{"formula": "tetragonal ordered CuGa0.5Al0.5Se2", "sg": "I-42m", "case": "substitutional Sm on the Cu site", "xc": "r²SCAN with HSE06 band edges", "unpaired electrons outside 4f shells (charge +2)": 0.00, "unpaired electrons outside 4f shells (charge +1)": 1, "unpaired electrons outside 4f shells (charge 0)": 0.00}
{"formula": "monoclinic Ca4Nb2O9", "sg": "P21/c", "case": "substitutional Sm on the Ca site, Wyck. 4e, frac. coords [0.29, 0.5, 0.77]", "xc": "r²SCAN with HSE06 band edges", "remark": "further charges may be stable", "unpaired electrons outside 4f shells (charge +1)": 0.00, "unpaired electrons outside 4f shells (charge 0)": 1}
{"formula": "ScAl7N8", "sg": "Cm", "case": "Tm on Sc's site", "xc": "r²SCAN with HSE06 band edges", "unpaired electrons outside 4f shells (charge +1)": 1, "unpaired electrons outside 4f shells (charge 0)": 0.00}
{"formula": "tetragonal BeMgS2", "sg": "I-42d", "case": "substitutional Tm on the Mg site", "xc": "r²SCAN with HSE06 band edges", "remark": "further charges may be stable", "unpaired electrons outside 4f shells (charge +1)": 0.00, "unpaired electrons outside 4f shells (charge 0)": 1}
{"formula": "Dy3AgGeS7", "sg": "P63", "case": "Ge on Dy's site", "xc": "r²SCAN with HSE06 band edges", "remark": "further charges may be stable", "unpaired electrons outside 4f shells (charge 0)": 1, "unpaired electrons outside 4f shells (charge -1)": 0.00}
{"formula": "trigonal As2Mg2Sr", "sg": "P-3m1", "case": "substitutional Dy on the Sr site", "xc": "r²SCAN+rVV10 with HSE06 band edges", "remark": "further charges may be stable", "unpaired electrons outside 4f shells (charge +1)": 0.00, "unpaired electrons outside 4f shells (charge 0)": 1}
{"formula": "anorthite (Al2CaO8Si2)", "sg": "P-1", "case": "substitutional Nd on the Ca site, 2i Wyckoff site with reduced coordinates (0.19, 0.08, 0.08)", "xc": "r²SCAN with HSE06 band edges", "remark": "further charges may be stable", "unpaired electrons outside 4f shells (charge +1)": 0.00, "unpaired electrons outside 4f shells (charge 0)": 1}
{"formula": "CuNbO3", "sg": "C2/m", "case": "Tb on Cu's site, site 4g at 0 0.15 0", "xc": "r²SCAN with HSE06 band edges", "remark": "further charges may be stable", "unpaired electrons outside 4f shells (charge +2)": 0.00, "unpaired electrons outside 4f shells (charge +1)": 1}
{"formula": "erbium pyrogermanate (Er2Ge2O7)", "case": "Er-on-Ge antisite", "xc": "r²SCAN with HSE06 band edges", "remark": "further charges may be stable", "unpaired electrons outside 4f shells (charge 0)": 1, "unpaired electrons outside 4f shells (charge -1)": 0.00}
{"formula": "Sr2ZrO4", "sg": "Pbam", "case": "Tb on Sr's site", "xc": "r²SCAN with HSE06 band edges", "remark": "further charges may be stable", "unpaired electrons outside 4f shells (charge +1)": 0.00, "unpaired electrons outside 4f shells (charge 0)": 1}
{"formula": "Na3SmBr6", "sg": "R-3", "case": "Zr on Sm's site", "xc": "r²SCAN+rVV10 with HSE06 band edges", "unpaired electrons outside 4f shells (charge +1)": 0.00, "unpaired electrons outside 4f shells (charge 0)": 1, "unpaired electrons outside 4f shells (charge -1)": 2}
{"formula": "Ba3MgSb2O9", "sg": "P63/mmc", "case": "Sm on Ba's site, site 2b at 0 0 0.25", "xc": "r²SCAN with HSE06 band edges", "unpaired electrons outside 4f shells (charge +1)": 0.00, "unpaired electrons outside 4f shells (charge 0)": 1, "unpaired electrons outside 4f shells (charge -1)": 0.00}